First-principles data

## 5-layer MoSe2 slab with the stacking sequence AbA-BcB-AbA-CaC-AbA, sites lettered from the bottom, anions in capitals
optB86b-vdW results
remark: not checked against measurements
VBM relative to the vacuum level above: -5.177 eV
CBM energy referenced to the top-surface vacuum level: -4.256 eV

## zinc-blende ZnS(110), with one H2S for each top Zn, a third of them split into SH and H, C atom (in C2H8N, which has no bond to the surface; bonded to 3 H and N; one of 2 alike) of reacted HNMe2 (turned into C2H8N (with H from the slab, with no bond to the surface)), coverage 0.82 per nm²
PBEsol ΔSCF on r²SCAN+rVV10 geometries results
remark: not checked against measurements; the surface is metastable, as it has a lower form; other products may be lower
C 1s binding-energy shift relative to gas-phase HNMe2 (C bonded to 3 H and N): 0.07 eV

## C vacancy near the interface of SiO2 on the (11-20) face of 4H-SiC, 0.7 Å into the 4H-SiC from interface 1, at a site bonded to 4 Si
r2SCAN results
remark: one site in one model; shallow levels aren't counted; the defect moves or rebonds away from this site; includes a wider rearrangement of the stack
stable charge state at the VBM of 4H-SiC: 2 e
equilibrium defect charge with EF aligned to the bottom of the conduction band of 4H-SiC: -2 e

## Ag substituting for one Si atom in the outermost layer of the Mo/Si-terminated tetragonal MoSi2(110) surface
RPBE on rescaled rev-vdW-DF2 geometries results
remark: the same calculation in rev-vdW-DF2 missed its lab check on pure metals
formation energy of substitutional Ag on the Si site (referenced to the elemental solids): 0.59 eV